First-principles data

PdIn in Pm-3m, Ti substituting for In, 1 in 16 by PET-OMat-S (machine-learned potential) → substitution energy -0.20 eV
Y4Ag2InGa in R-3m, neutral Ga-on-Y antisite (14-fold site), 32-atom cell, from the pure elements by LDA (remark: doubtful: it includes the strain energy of another functional's geometry) → defect formation energy 1.10 eV
TaFePt2 in I4/mmm by rev-vdW-DF2 → density of states within about 0.2 eV of the Fermi level 0.635 states/eV per atom, mean Fermi velocity 3.499 10⁵ m/s, spin polarisation near the Fermi level -46.58 %, largest spin moment on one atom 2.169 μB
LaMnRuP2 in I-4m2 by MACE-MPA-0 (machine-learned potential) (remark: doubtful: it relaxed to a cell whose proportions differ from the given one's by over 8%) → lowest optical phonon at the zone centre (negative if imaginary) 49.50 cm⁻¹
PbSi2C3 in P3m1, Ga substituting for Si (site 1 of 4), 1 in 12 by AM05 (remark: doubtful: it includes the strain energy of another functional's geometry) → substitution energy 1.16 eV
BaCuSn in P4/nmm, La-on-Ba substitution (La_Ba), substituted fraction x = 1/8 by GGA-PBEsol → substitution energy -0.39 eV
LaYSiO5 in Pc, In-on-Si substitution (In_Si) (site 1 of 2), substituted fraction x = 1/4 by GGA-PBEsol → substitution energy 7.29 eV
ordered Zr0.5Ti0.5O2 in P-42_1m, (100) surface, 7.1 Å slab by GGA-PBEsol → surface energy 1.05 J/m²
MnPtGe in P-6m2 by r²SCAN → lowest optical phonon at the zone centre (negative if imaginary) 86.53 cm⁻¹
HfV2P in Cmcm, neutral P vacancy defect (Va_P), 24-atom cell, chemical potentials of the pure elements by MS-B86bl (remark: doubtful: it includes the strain energy of another functional's geometry) → defect formation energy 5.36 eV
Co2NiCu3Al6 in Cm, Pd substituting for Cu (site 2 of 3), 1 in 9 by BEEF-vdW (remark: doubtful: it includes the strain energy of another functional's geometry) → substitution energy -1.05 eV
AuPd2InSn2 in P-3m1 by r²SCAN → density of states within about 0.2 eV of the Fermi level 0.381 states/eV per atom
NbW3Se6Te2 in P3m1, Sb substituting for Te (site 1 of 2), 1 in 8 by optB88-vdW → density of states within about 0.4 eV of the Fermi level 0.365 states/eV per atom
Cu6Zn6In in C2/m, neutral In on the Cu site (In_Cu) (site 2 of 2), 26 atoms/cell by r²SCAN+SOC → density of states within about 0.4 eV of the Fermi level 0.202 states/eV per atom
Ba5V5O14 in P-3m1, Y-on-vanadium substitution (Y_V) (site 1 of 3), substituted fraction x = 1/5 by GGA-PBEsol → density of states within about 0.4 eV of the Fermi level 0.264 states/eV per atom, spin polarisation near the Fermi level 79.28 %, net spin moment of the cell 5 μB, largest spin moment on one atom 1.399 μB
NaCd4P3 in R-3m, (11-20) surface, 6.5 Å slab by HSE06 → ionization potential 4.97 eV
YSc4InN6 in P3m1, neutral Sc vacancy defect (Vac_Sc) (site 1 of 4), 36-atom cell, chemical potentials of the pure elements by r²SCAN → defect formation energy 9.95 eV
Ta2CrS6 in C2/m, sheet, 2 layers by rVV10 → work function 5.44 eV
ZrTa2Si2 in P4/mbm by MACE-MPA-0 (machine-learned potential) (remark: without LO-TO splitting) → top optical phonon 368 cm⁻¹
Pd3NiS4 in P42/m, neutral S vacancy, 32-atom cell, from the pure elements by r²SCAN → defect formation energy 3.20 eV
Cu2CdSiSe4 in Pmn2_1 by HSE06 → computed widest gap near the Fermi level 1.576 eV, computed gap between filled and empty levels 1.576 eV
Ni2In3 in P-3m1, Cu substituting for In (11-fold site), 1 in 18 by r²SCAN (remark: doubtful: the average over energy may be far from the value at the Fermi level itself, and can even change the other way) → density of states within about 0.4 eV of the Fermi level 0.361 states/eV per atom
ordered K2Na0.5Li0.5BP2 in Cm by AM05 → hole mass (harmonic mean over directions) 1.140 m_e, energy of mixing from K2NaBP2 and K2LiBP2 in the C2/m structure 4.818 meV/atom
BaAg2Ge2, (100)-oriented film, ≈9-Å-thick layer by HSE06 → work function 3.65 eV